First-principles data

ωB97M-V//ωB97X-D3(BJ) run on ZrS → Zr + S (gas phase) (remark: not checked against measurements; a ground state's spin is unsure; spin-contaminated; an atom's spin-orbit lowering may be too small) finished: bond dissociation energy at 0 K = 5.45 eV
CCSD(T)//ωB97X-D3(BJ) run on gas-phase dissociation V(O)Me3 → V(O)Me2 + CH3 (remark: not checked against measurements; some of this molecule's thresholds have a large triples correction) finished: bond dissociation energy at 0 K = 2.62 eV
B2GP-PLYP-D3(BJ)//ωB97X-D3(BJ) run on gas-phase dissociation MgCl(NEt2) → Mg(NEt2) + Cl (remark: not checked against measurements) finished: bond dissociation energy at 0 K = 4.87 eV
ωB97M-V//ωB97X-D3(BJ) run on gas-phase dissociation SiH2(iBu) → SiH2 + iBu (remark: not checked against measurements) finished: bond dissociation energy at 0 K = 2.53 eV
r2SCAN-D4//ωB97X-D3(BJ) run on GeH(NH₂)₃ → Ge(NH₂)₃ + H (gas phase) (remark: not checked against measurements) finished: bond dissociation energy at 0 K = 3.23 eV
CCSD(T)//ωB97X-D3(BJ) run on SnH₂I₂ → SnHI₂ + H (gas phase) (remark: not checked against measurements) finished: bond dissociation energy at 0 K = 2.93 eV
ωB97M-V//ωB97X-D3(BJ) run on Zn(GeH₃)Cl → Zn(GeH₃) + Cl (gas phase) (remark: not checked against measurements) finished: bond dissociation energy at 0 K = 4.55 eV
B2GP-PLYP-D3(BJ)//ωB97X-D3(BJ) run on gas-phase dissociation Me2SO → CH3S(O)CH2 + H, parent molecule: dimethyl sulfoxide (remark: not checked against measurements) finished: bond dissociation energy at 0 K = 4.24 eV
r2SCAN-D4//ωB97X-D3(BJ) run on gas-phase dissociation dmamp → CH2NMe2 + Me2CO, parent molecule: 1-dimethylamino-2-methyl-2-propoxyl radical (remark: not checked against measurements) finished: bond dissociation energy at 0 K = -0.11 eV
CCSD(T)//ωB97X-D3(BJ) run on SnF(NH₂)₃ → Sn(NH₂)₃ + F (gas phase) (remark: not checked against measurements) finished: bond dissociation energy at 0 K = 5.11 eV
B2GP-PLYP-D3(BJ)//ωB97X-D3(BJ) run on ScCl → Sc + Cl (gas phase) (remark: not checked against measurements; a ground state's spin is unsure) finished: bond dissociation energy at 0 K = 4.48 eV
ωB97M-V//ωB97X-D3(BJ) run on gas-phase dissociation ZrMeF3 → ZrF3 + CH3 (remark: not checked against measurements) finished: bond dissociation energy at 0 K = 3.17 eV